According to GGA-PBEsol, polar orthorhombic (Pca21) Hf0.5Zr0.5O2 with Ho on 6.25% of the cation sites and compensating vacancies on 1.56% of the O sites (stress-free, one quasi-random Hf15Zr15Ho2O63 cell, single domain, axis 1 the long one and 3 along the polarization as counted from fluorite) (remark: not checked against measurements) has a stiffness matrix element C11 of 361 GPa, a stiffness matrix element C22 of 371 GPa, a stiffness matrix element C33 of 366 GPa, a stiffness matrix element C23 of 126 GPa, a stiffness matrix element C13 of 116 GPa and a stiffness matrix element C12 of 147 GPa.
At the r2SCAN+rVV10 level, polar orthorhombic (Pca21) HfO2 with Sm on 12.5% of the cation sites and compensating vacancies on 3.12% of the O sites (stress-free, one quasi-random Hf28Sm4O62 cell, single domain, axis 1 the long one and 3 along the polarization as counted from fluorite) (remark: not checked against measurements) shows a stiffness matrix element C11 of 331 GPa, a stiffness matrix element C22 of 375 GPa, a stiffness matrix element C33 of 377 GPa, a stiffness matrix element C23 of 132 GPa, a stiffness matrix element C13 of 115 GPa and a stiffness matrix element C12 of 147 GPa.
At the r2SCAN+rVV10 level, polar orthorhombic (Pca21) HfO2 with Eu on 6.25% of the cation sites and compensating vacancies on 1.56% of the O sites (stress-free, one quasi-random Hf30Eu2O63 cell, single domain, axis 1 the long one and 3 along the polarization as counted from fluorite) (remark: not checked against measurements) shows a stiffness matrix element C11 of 382 GPa, a stiffness matrix element C22 of 390 GPa, a stiffness matrix element C33 of 384 GPa, a stiffness matrix element C23 of 128 GPa, a stiffness matrix element C13 of 116 GPa and a stiffness matrix element C12 of 150 GPa.
According to GGA-PBEsol, GaN (wurtzite), Sr content 4.17% and Zr content 4.17% of cation sites (stress-free, one quasi-random Ga44Sr2Zr2N48 cell, single domain) (remark: not checked against measurements) has a stiffness matrix element C11 of 303 GPa, a stiffness matrix element C12 of 127 GPa, a stiffness matrix element C13 of 100 GPa, a stiffness matrix element C33 of 318 GPa and a stiffness matrix element C44 of 80 GPa.
At the HSE level, wurtzite GaN with Zn on 16.7% of the cation sites and Ge on 16.7% of the cation sites (stress-free, one quasi-random Ga32Zn8Ge8N48 cell, single domain) (remark: not checked against measurements) shows a stiffness matrix element C11 of 345 GPa, a stiffness matrix element C12 of 127 GPa, a stiffness matrix element C13 of 94 GPa, a stiffness matrix element C33 of 377 GPa and a stiffness matrix element C44 of 94 GPa.
According to DFT-LDA, polar orthorhombic (Pca21) ZrO2 with Al on 18.8% of the cation sites and compensating vacancies on 4.69% of the O sites (stress-free, one quasi-random Zr26Al6O61 cell, single domain, axis 1 the long one and 3 along the polarization as counted from fluorite) (remark: not checked against measurements; the polar phase is strongly distorted) has a stiffness matrix element C11 of 280 GPa, a stiffness matrix element C22 of 363 GPa, a stiffness matrix element C33 of 368 GPa, a stiffness matrix element C23 of 145 GPa, a stiffness matrix element C13 of 97 GPa and a stiffness matrix element C12 of 151 GPa.
At the r2SCAN+rVV10 level, polar orthorhombic (Pca21) HfO2 with La on 6.25% of the cation sites and compensating vacancies on 1.56% of the O sites ((001) film at -1% biaxial strain, one quasi-random Hf30La2O63 cell, single domain, axis 1 the long one and 3 along the polarization as counted from fluorite) (remark: not checked against measurements) shows a stiffness matrix element C11 of 405 GPa, a stiffness matrix element C22 of 380 GPa, a stiffness matrix element C33 of 394 GPa, a stiffness matrix element C23 of 137 GPa, a stiffness matrix element C13 of 129 GPa and a stiffness matrix element C12 of 165 GPa.
At the r2SCAN+rVV10 level, GaN (wurtzite), Mg content 4.17% and Nb content 2.08% of cation sites (stress-free, one quasi-random Ga45Mg2NbN48 cell, single domain) (remark: not checked against measurements) shows a stiffness matrix element C11 of 349 GPa, a stiffness matrix element C12 of 135 GPa, a stiffness matrix element C13 of 100 GPa, a stiffness matrix element C33 of 377 GPa and a stiffness matrix element C44 of 92 GPa.
According to r2SCAN+rVV10, polar orthorhombic (Pca21) ZrO2 with Ba on 6.25% of the cation sites and compensating vacancies on 3.12% of the O sites (stress-free, one quasi-random Zr30Ba2O62 cell, single domain, axis 1 the long one and 3 along the polarization as counted from fluorite) (remark: not checked against measurements) has a stiffness matrix element C11 of 335 GPa, a stiffness matrix element C22 of 309 GPa, a stiffness matrix element C33 of 322 GPa, a stiffness matrix element C23 of 102 GPa, a stiffness matrix element C13 of 98 GPa and a stiffness matrix element C12 of 122 GPa.
At the DFT-LDA level, wurtzite AlN with Mg on 12.5% of the cation sites and Hf on 12.5% of the cation sites, with the dopants confined to every second basal plane (stress-free, Al36Mg6Hf6N48 cell, single domain) (remark: not checked against measurements) shows a stiffness matrix element C11 of 324 GPa, a stiffness matrix element C12 of 138 GPa, a stiffness matrix element C13 of 123 GPa, a stiffness matrix element C33 of 276 GPa and a stiffness matrix element C44 of 94 GPa.
According to r2SCAN+rVV10, polar orthorhombic (Pca21) ZrO2 with Sb on 12.5% of the cation sites and compensating vacancies on 3.12% of the O sites (stress-free, one quasi-random Zr28Sb4O62 cell, single domain, axis 1 the long one and 3 along the polarization as counted from fluorite) (remark: not checked against measurements) has a stiffness matrix element C11 of 277 GPa, a stiffness matrix element C22 of 310 GPa, a stiffness matrix element C33 of 310 GPa, a stiffness matrix element C23 of 105 GPa, a stiffness matrix element C13 of 84 GPa and a stiffness matrix element C12 of 114 GPa.
At the GGA-PBEsol level, polar orthorhombic (Pca21) HfO2 with Gd on 6.25% of the cation sites and compensating vacancies on 1.56% of the O sites ((111) film at +3% biaxial strain, one quasi-random Hf30Gd2O63 cell, single domain, axis 1 the long one and 3 along the polarization as counted from fluorite) (remark: not checked against measurements) shows a stiffness matrix element C11 of 197 GPa, a stiffness matrix element C22 of 329 GPa, a stiffness matrix element C33 of 334 GPa, a stiffness matrix element C23 of 86 GPa, a stiffness matrix element C13 of 38 GPa and a stiffness matrix element C12 of 55 GPa.